First-principles data

We ran r2SCAN meta-GGA on Hf2ZrSiC4 (P3m1) and found that its enthalpy of formation is -0.35 eV per atom.
We ran optPBE-vdW on Cs2KRbTe4Se2 (#8) and found that its electron band mass is 0.45 m_e.
When an isolated sheet of NbSn2S6 (#162) (2 layers) is calculated with rVV10 (remark: doubtful: the cells may differ in a second way, such as a distortion that only some of them made, so their differences needn't come from the stated change), the electron work function is 6.12 eV.
We ran HSE06+D3 on an isolated sheet of VOF2 (#44) (2 layers) and found that its mean nearest-neighbour (NN) spacing is 1.780 Å, its thickness between the outermost atoms is 6.870 Å and its average interlayer spacing is 4.430 Å.
We ran SevenNet-0 (machine-learned potential) on a neutral O interstitial in KPO2F2 (Pnma) (24-atom cell, from the pure elements) and found that its defect formation enthalpy ΔH_f is 1.80 eV.
We ran MACE-MPA-0 (machine-learned potential) on the (100) facet of IrCo2Pt (#129) (7.4 Å film) and found that its surface energy σ is 2.32 J/m².
When SrAg2Te2 (P-3m1) is calculated with HSE06 hybrid DFT, the computed band gap is 1.72 eV.
When a neutral Hf vacancy (next to 3 Se and 3 Te) in a sheet of Hf2PtSe3Te3 (27-atom cell, from the pure elements) is calculated with r2SCAN+SOC (remark: doubtful: it includes the strain energy of another functional's geometry), the defect formation enthalpy ΔH_f is 5.70 eV.
When a (100) film of TiNiSi2 (about 11 Å thick (on the ordered crystal's own axes), with Ta for the outermost Ti) is calculated with DFT (PBEsol), the mean nearest-neighbour (NN) spacing is 2.400 Å, the thickness between the outermost atoms is 9.205 Å and the nearest-neighbor distance between a substituted site and the rest of the film is 2.547 Å.
We ran PBEsol+DMFT on the (100) facet of ZrMnPt2 (#119) (7.8 Å film) and found that its maximum PM-phase persistent d-shell moment is 3.818 Bohr magnetons and its maximum instantaneous local moment of a d shell is 3.911 Bohr magnetons.
We ran HSE06+D3(BJ) on Ti2I5Br (#38) and found that its computed band gap is 1.37 eV.
We ran r2SCAN+D3(BJ)-ATM on Ca4Al2N (#141) and found that its density of states N(E) averaged over approximately E_F ± 0.4 eV is 0.339 states/eV per atom.
We ran r2SCAN meta-GGA on a thin film exposing the (10-10) face of Sc6Zr2Ag (about 15 Å thick (on the ordered crystal's own axes), with Lu for the outermost Sc) and found that its electron work function is 3.59 eV.
We ran DFT-LDA on the (11-20) surface of SnGe3Se3Te (R3m) (6.1 Å film) and found that its EA is 4.48 eV.
We ran PET-OMat-S (machine-learned potential) on Ni substituting for Co in Co2AlSi2 (P-3m1) (1 in 18) and found that its substitution energy E_sub is 0.03 eV.
We ran HISS on a thin film exposing the (110) face of Ag3CuAl2 (about 9 Å thick (on the ordered crystal's own axes), with Pt for the outermost Ag) (remark: doubtful) and found that its density of states N(E) averaged over approximately E_F ± 0.2 eV is 0.212 states/eV per atom.
We ran DFT (PBEsol) on BaPbHfZrO6 (#216) and found that its electron band mass is 0.36 m_e.
We ran vdW-DF-cx on the (110) facet of Co2ZnSi (#225) (3.9 Å film) and found that its electron work function is 4.68 eV.
When Ce2Ni2Al3Si5 (Cm) is calculated with r2SCAN meta-GGA, the enthalpy of formation is -0.49 eV per atom.
We ran DFT (PBEsol) on Mg2Ge2Sb3As (#5) and found that its electron band mass is 0.04 m_e.
We ran AM05 on CaY2Cu6 (P6/mmm) and found that its computed band gap is 0.00 eV.
We ran optPBE-vdW on Ti6NbMoC4 (#160) and found that its density of states N(E) averaged over approximately E_F ± 0.4 eV is 0.752 states/eV per atom.
When the (11-20) surface of Ti4GaC2S (P-6m2) (6.2 Å film) is calculated with PET-OMAD-S (machine-learned potential), the surface energy σ is 2.46 J/m².
When RuPtNi2Al2 (#99) is calculated with DFT-LDA, the density of states N(E) averaged over approximately E_F ± 0.4 eV is 0.869 states/eV per atom.